First-principles data

CsBrF6 (space group R-3m), -3% uniaxial strain along [0001]
functional: PBEsol+D3(BJ)
calculated min. direct gap: 4.171 eV

Br1 Cl5 Cs2 Ge1 (space group I4mm)
functional: DSH
calculated min. direct gap: 5.157 eV

Mg2RuH6 (space group Fm-3m)
functional: hybrid DFT (HSE06)
calculated min. direct gap: 4.560 eV

ordered Sn$_{1.5}$SiGe$_{0.5}$N$_4$ (space group Cm), under 5 GPa
functional: GW (G0W0@r2SCAN)
calculated min. direct gap: 2.495 eV

C$_{24}$H$_{15}$PF$_6$O$_8$S$_8$ (space group P$\bar{1}$)
functional: HSE06+D3(BJ)
calculated min. direct gap: 0.261 eV

magnesium monosulfide (MgS) (space group P3m1)
functional: GW (G0W0@PBE)
calculated min. direct gap: 4.876 eV

Sr2Se3 (space group P-1)
functional: HISS
calculated min. direct gap: 2.307 eV

LiGaS2 (space group I-42d)
functional: PBE0-1/3
calculated min. direct gap: 5.615 eV
lab value: LiGaS2 (Pna21): band gap = 4.15 eV

Al2 As4 B1 In1 (space group Cm)
functional: DFT-LDA
calculated min. direct gap: 0.151 eV

C3H3IN2O3 (space group P21/m), at 1.5 GPa
functional: r2SCANh
calculated min. direct gap: 3.442 eV

Ca2 Mg1 O3 (space group P$\bar{3}$m1)
functional: DFT-LDA
calculated min. direct gap: 4.348 eV

In2Ti2O7 (space group C2/m), -1% biaxial strain in the (001) plane
functional: vdW-DF
calculated min. direct gap: 2.915 eV

ordered Ga$_{0.5}$Al$_{0.5}$P$_{0.25}$Sb$_{0.75}$ (space group C2)
functional: HSEsol
calculated min. direct gap: 1.395 eV

C10H12N2 (space group P21/c), at 2 GPa
functional: CAM-B3LYP
calculated min. direct gap: 7.819 eV

Cs1 Ge1 S5 Ta1 (space group P$\bar{1}$)
functional: hybrid DFT (HSE06)
calculated min. direct gap: 1.852 eV

Ba2Sr4N3H3 (space group C2/m), +0.5% biaxial strain in the (010) plane
functional: vdW-DF2
calculated min. direct gap: 1.932 eV

Zn8S5Se2Te (space group P3m1), -0.75% biaxial strain in the (0001) plane
functional: DFT-LDA
calculated min. direct gap: 0.172 eV

Sc2In2Al3N7 (space group Cm), -0.8% uniaxial strain along [010]
functional: TASK
calculated min. direct gap: 3.096 eV

lead(II) zirconate (PbZrO$_3$) (space group P2$_1$/m)
functional: B1WC
calculated min. direct gap: 4.036 eV

Ge1 Li2 Pb1 Se4 (space group I$\bar{4}$2m)
functional: GW (G0W0@HSE06)
calculated min. direct gap: 2.792 eV

ordered Sn$_{0.5}$Ge$_{0.5}$Se$_{0.25}$Te$_{0.75}$ (space group Pm), [010] axis strained uniaxially by -0.8%
functional: hybrid DFT (HSE06)
calculated min. direct gap: 0.967 eV

ordered PbS$_{0.2}$Se$_{0.6}$Te$_{0.2}$ (space group I4mm)
functional: hybrid DFT (HSE06)
calculated min. direct gap: 0.828 eV

Ga1 O2 Sb1 Se1 (space group P4mm)
functional: r2SCAN0
calculated min. direct gap: 3.677 eV
median photon energy of the optical transitions: 6.708 eV

Au3 S1 Se3 V1 (space group R3m)
functional: optB88-vdW
calculated min. direct gap: 0.798 eV